Computed values

organosilica glass (SiCOH) with Si:CH3 = 3:2 (model composition Si27C18O45H54), reaction Si-CH3 + HF → Si-F + CH4 of one molecule with one Si-CH3 bond, one bond chosen for product stability, 1.84 Å long, coordination 3 O + 1 C at the attacked Si and 3 H + 1 Si at the leaving C, angles to the bond at that C 107°, 112°, 113°
functional: r²SCAN+rVV10
remark: not checked against measurements; the glass is a bond-switching model
energy of the molecule beside the bond before it reacts (relative to the free gas and the empty glass): -0.29 eV

gas-phase reaction B(vinyl)Cl2 → BCl2 + vinyl
functional: r²SCAN-D4//PBE0-D3(BJ)
remark: not checked against measurements
bond dissociation enthalpy at 298 K: 451.3 kJ/mol